Simulation summary

Calculations on F$_{4}$Fe$_{2}$NiO$_{2}$ [No. 12] with DFT-PBE yield a volume of 11 Å³/atom.